According to PET-OMat-S+D3(BJ) (machine-learned potential), Ag2 Ge1 S4 Sr1 [Pmn2$_1$, #31] (-1.5% equibiaxial strain in (100)) (remark: doubtful: it relaxed to a cell whose proportions differ from the given one's by over 8%) has a volume of 22.8 Å³ per atom. At the r2SCAN level, Cu1 Ge2 Mn1 Sr1 [I$\bar{4}$m2, #119] (+2% uniaxial strain parallel to [001]) shows a volume of 19.6 Å³ per atom. According to PBEsol, C1 Cu1 Mn2 [R$\bar{3}$m, #166] has a volume of 10.5 Å³ per atom. At the AM05 level, Ag1 Al6 Co2 Cu1 [P3m1, #156] (at 12 GPa) shows a volume of 13.5 Å³ per atom. According to PET-OMat-S (machine-learned potential), Hf2 Mg2 Zr1 [I4/mmm, #139] has a volume of 22.5 Å³ per atom. At the PET-MAD-S 1.6 (machine-learned potential) level, Cd1 Pb5 S2 Se4 [P1, #1] shows a volume of 27.8 Å³ per atom. According to r2SCAN, Co3Ga2In2 [R-3m] (-1.5% biaxial strain in the (10-10) plane) has a volume of 14.5 Å³ per atom. According to PET-OMAD-S (machine-learned potential), Al2 N1 Zr1 [Cmmm, #65] has a volume of 13.8 Å³ per atom. According to PBEsol, Ge1 Mg2 P4 Si1 [I$\bar{4}$, #82] has a volume of 21.4 Å³ per atom. At the PBEsol level, Al2 Ca1 O5 Sr1 [Cm, #8] shows a volume of 11.9 Å³ per atom. According to r2SCAN, In1 Zr7 [Cmmm, #65] (at 3 GPa) has a volume of 22.2 Å³ per atom. According to HSE06, Ge1 Mg6 O8 [Fm$\bar{3}$m, #225] (+1.6% equibiaxial strain in (001)) has a volume of 10.0 Å³ per atom.